{"compound": "NiAl", "space_group": "Pm-3m", "system": "randomly placed Hf atoms on Al sites, 2.8 per 100 lattice sites, or 6% of the Al sites", "method": "DFT (PBEsol)", "theoretical density [g/cm^3]": 6.55, "volume dilatation referred to a perfect lattice of as many sites (uncertain by no less than 0.5 percentage points) [%]": 2.4}
{"compound": "a single Sn adatom on TiN(111), with a full layer of F in the places of the next N", "system": "unreacted with the surface", "method": "RPBE", "remark": "the same calculation in r2SCAN+rVV10 missed its lab check; rests on an intact structure that is metastable against reacting with the surface; an idealized termination", "−E_ads, relative to the free atom (positive for stable adsorption) [eV]": 0.11}
{"compound": "Ag", "space_group": "Fm-3m", "system": "tungsten diffusion by exchange with a vacancy, on Ag's site, paired with a vacancy of Ag", "method": "optB86b-vdW on r2SCAN geometries", "μ(W) at the transition state [μ_B]": 2.13}
{"compound": "pristine anatase TiO2(101)", "system": "N atom (in C8H24N4Ta; bonded to 2 C and Ta) of the adsorbed product of the step Ta(NMe2)5 → Ta(NMe2)4* + NMe2*, coverage 0.86 per nm²", "method": "PBEsol ΔSCF on r2SCAN+rVV10 geometries", "remark": "not checked against measurements; the product may have lower forms", "N 1s core-level shift vs. N bonded to 2 C and Ta in gas-phase Ta(NMe2)5, averaged over 5 such atoms [eV]": 1.03}
{"compound": "diamond-cubic Ge", "space_group": "Fd-3m", "system": "Sb_Ge–V_Ge, in its lowest form at each charge", "method": "DD-r2SCAN", "remark": "the spin is unsure", "relaxation volume at charge -1, Fermi level at the top of the valence band [Å3]": -8.0, "relaxation volume (charge state -1, electron reservoir at the CBM) [Å3]": -15.7, "rate of change of the formation energy with equibiaxial tensile strain in (001), charge -1, Fermi level at the top of the valence band [meV/%]": 48, "lowest slope of formation energy vs. tensile strain among defect orientations, uniaxial stress along [110], charge -1, Fermi level at the valence band maximum [meV/%]": 1, "upper limit over orientations of the formation energy vs. tensile strain slope, uniaxial stress along [110], charge -1, Fermi energy at the valence band edge [meV/%]": 46}
{"compound": "Ge–N bond cleavage in GeF3-NHGe(OH)3 (a cluster model of an oxidized germanium nitride surface) by OH⁻ in aqueous solution", "system": "3 further explicit waters, etchant at 1 mol/L, associative path", "method": "ωB97M-V/C-PCM//B3LYP-D4", "remark": "this method missed its lab check", "Gibbs free energy barrier at 25 °C (largest rise from the reactants or any preceding minimum) [kJ mol⁻¹]": 43.0, "common logarithm of the transition-state theory (TST) rate per bond per second in 1 molar etchant at 25 °C": 5.3}
{"compound": "wurtzite GaN", "system": "Ca_Ga–Zn_Ga, charge -1, spin 1/2, about Cs symmetry, nucleus: N with 2 Ga at 1.92 Å, 1 Zn at 2.03 Å and 1 Ca at 2.23 Å, with the most spin", "method": "DD-PBE0 on HSE06 geometries", "¹⁴N Fermi contact hyperfine constant [MHz]": 25.4, "axial part b of the ¹⁴N hyperfine interaction (A∥ = a_iso + 2b) [MHz]": 34.5, "quadrupolar coupling constant C_Q for nitrogen-14 [MHz]": 3.91, "N↑ − N↓ in the atom's Voronoi cell [electrons]": 0.729}
{"compound": "amorphous 3:2:1 indium-gallium-zinc oxide", "system": "O atom (neighbours In at 2.11 Å (which has 6 O), In at 2.16 Å (6 O), Zn at 2.27 Å (5 O), In at 2.32 Å (6 O)), defect-free, quenched sample 3", "method": "LAK ΔSCF on r2SCAN geometries", "remark": "not checked against measurements; a learned potential made the glass", "oxygen 1s core-level binding energy minus its mean value in the film without defects [eV]": -0.52}